| crystal | symmetry | system | method | remark | result |
|---|---|---|---|---|---|
| Pd13Sn2 | P-1 | Pd_Sn^{×} defect, 30 atoms/cell | GGA-PBEsol | - | density of states within about 0.4 eV of the Fermi level 1.231 states/eV per atom |
| In3SbS6 (010) | P21/m | 5.8-Å-thick slab | rMS-RPBEl | doubtful: it includes the strain energy of another functional's geometry | surface energy 0.43 J/m2 |
| ScNbO4 (scandium orthoniobate) | C2/m | - | GGA-PBEsol | without LO-TO splitting | highest zone-center phonon frequency 850 cm-1 |
| TiRuRhZn (110) | P4mm | 4.3-Å-thick slab | DFT-LDA | doubtful: it includes the strain energy of another functional's geometry | surface energy 2.59 J/m2 |
| RhPt2 (001) | I41/amd | 5.8-Å-thick slab | HSE | - | work function 5.45 eV |
| Ti3CoSi2 | Pnnm | (001) surface, 11.2 Å film | GGA-PBEsol | - | work function 4.12 eV |
| Co3PdNi2 | P3m1 | (11-20) surface, 5.1 Å film | r²SCAN+rVV10 | - | density of states within about 0.2 eV of the Fermi level 0.878 states/eV per atom; spin polarisation near the Fermi level -60.55 %; largest spin moment on one atom 2.151 μB |
| SrMg4Zn | Pmma | Sr_Mg^{×} defect (next to 8 Mg, 2 Sr and 2 Zn), 24 atoms/cell | rev-vdW-DF2 | - | density of states within about 0.4 eV of the Fermi level 0.509 states/eV per atom |
| Hf2MnRh (110) | P4/mmm | 6.7-Å-thick slab | optB88-vdW | - | work function 3.97 eV |
| Na3GaI4 | I4/mmm | Zn substituting for Ga, 1 in 4 | GGA-PBEsol | doubtful | substitution energy 0.94 eV |
| MnGa2O4 (manganese gallium oxide) | C2/m | (110) slab, 8.6-Å-thick slab | GGA-PBEsol | not the ground state | work function 4.09 eV |
| GeGaSbSe | P3m1 | - | HSE06+D3 | - | lattice constant a 3.962 Å; lattice constant c 8.454 Å; density 4.956 g/cm³; mean distance to the nearest neighbour 2.500 Å; mean spacing of the layers 8.454 Å |